First-principles data

orthorhombic PdAg2Zn3 (space group Cmmm)
functional: r2SCAN
volume per atom: 15.0 Å³/atom

rhombohedral LaPuBr6 (space group R-3)
functional: r2SCAN+rVV10
volume per atom: 35.4 Å³/atom

Y4BSeS2 (space group I-4m2)
functional: r2SCAN
volume per atom: 21.6 Å³/atom

triclinic BaAg2GeTeSe3 (space group P1)
functional: r2SCAN+rVV10
volume per atom: 27.7 Å³/atom

orthorhombic TiV2Ga (space group Ama2)
functional: r2SCAN
volume per atom: 14.8 Å³/atom

monoclinic TlPm(SeO3)2 (space group C2/c)
functional: r2SCAN
volume per atom: 16.9 Å³/atom

UZr2Se6 (space group P-31m)
functional: r2SCAN+rVV10
volume per atom: 27.3 Å³/atom

trigonal KTlCaCl6 (space group P-31c)
functional: r2SCAN+rVV10
volume per atom: 30.1 Å³/atom